Compound; Method; Remark; Hopping rate per path in the second easiest direction at 25 °C [s⁻¹]; Hopping rate per path in the second easiest direction at 100 °C [s⁻¹]; Hopping rate per path in the second easiest direction at 250 °C [s⁻¹]; Hopping rate per path in the second easiest direction at 400 °C [s⁻¹]
one adsorbed Au atom on an Rh(110) substrate; transition-state theory on r2SCAN+rVV10 with PBEsol's prefactor; "this method missed its lab check on barriers; the slab's magnetism may be an artefact"; 7.2e-07; 0.0038; 66; 15000
one adsorbed Bi atom on an Al(110) substrate; transition-state theory on PBEsol with r2SCAN+rVV10's prefactor; the same calculation in r2SCAN+rVV10 missed its lab check on barriers; 0.049; 22; 23000; 1.1e+06